Calculated properties

B2 VRu (110), 12.6 Å thick film by rVV10 → work function Φ 4.88 eV
Ti-Nb-V-Ir compound TiNbVIr (F-43m, no. 216), (110) face, 6.5 Å thick film by SOGGA → work function Φ 4.44 eV
Ti-Nb-Ru compound Ti3Nb2Ru5 (P4/mmm, no. 123), (110) face, 6.5 Å thick film by DFT (PBEsol) → work function Φ 4.63 eV
MgNi4Ga3 (R-3m), (10-10) surface, 4.7 Å film by hybrid DFT (HSE06) (remark: doubtful: the cells may differ in a second way, such as a distortion that only some of them made, so their differences needn't come from the stated change) → work function Φ 3.80 eV
IrB2 (Pmmn), (100) surface, 6.3 Å film by hybrid DFT (HSE06) → work function Φ 5.21 eV
Hf2CSe (P63/mmc), (11-20) surface, 5.1 Å film by hybrid DFT (HSE06) → work function Φ 3.66 eV
Au-Zn-Al compound Au2ZnAl2 (Pmmn, no. 59), (010) face, 8.7 Å thick film by HISS+SOC → work function Φ 4.53 eV
MnPt7Ge2 (I4/mmm), (100) surface, 5.9 Å film by DFT (PBEsol) → work function Φ 5.11 eV
Zr-Pd-Au compound ZrPd2Au (I4/mmm, no. 139), (100) face, 8.1 Å thick film by hybrid DFT (HSE06) → work function Φ 4.13 eV
hafnium zirconium carbide HfZr2C3 (P-3m1, no. 164), (10-10) face, 8.5 Å thick film by DFT (r2SCAN) → work function Φ 3.59 eV
B2 ScZn (110), 11.7 Å thick film by DFT (PBEsol) → work function Φ 3.91 eV
NbV2C2 (R-3m), (11-20) surface, 7.5 Å film by hybrid DFT (HSE06) (remark: doubtful) → work function Φ 3.48 eV
WMoTe4, Ta substituting for W in a sheet, 1 in 6 by DFT (LDA) → work function Φ 5.22 eV
hafnium nickel germanide Hf2NiGe2 (C2/m, no. 12), (010) face, 5.9 Å thick film by BLYP → work function Φ 3.97 eV
Ru3Ir2NiAl2 (P4/mmm), (110) surface, 9.6 Å film by DFT (PBEsol) → work function Φ 5.05 eV
BaSr2Ca4 (P3m1), (11-20) surface, 10.0 Å film by AM05 → work function Φ 1.08 eV